Simulation summary

* MgHgSi₂P₄ (#82), native P interstitial: r2SCAN, against HSE06's band edges EC − ED 0.85 eV, acceptor ionisation energy (EA − EV) 1.58 eV, depth of the defect's deepest level from the nearer band edge 0.85 eV